DFT results

| Formula | Symmetry | Case | Method | Remark | Log10 of the vacancies per host atom needed to trap half of the Ar (100 °C) | Log10 of the vacancies per host atom needed to trap half of the Ar (400 °C) | Log10 of the vacancies per host atom needed to trap half of the Ar (800 °C) |
|---|---|---|---|---|---|---|---|
| orthorhombic Ni2Si (dinickel silicide) | Pnma | Ar bound to the Ni vacancy, energetically most favorable Ni site | RPBE on rescaled r2SCAN geometries | not checked against measurements; the whole cell distorts with the interstitial, so it may depend much on the cell's size; the small cell strains the interstitial, raising its energy; includes the vacancy's move to another kind of site | -40.0 | -22.2 | -13.9 |
| cubic ScAl | Pm-3m | Ar bound to the Sc vacancy | r2SCAN meta-GGA | not checked against measurements | -51.0 | -28.4 | -18.0 |
| Ti2N | P42/mnm | Ar trapped at a vacancy of Ti | r2SCAN+rVV10 on rescaled r2SCAN geometries | not checked against measurements | -50.6 | -28.2 | -17.8 |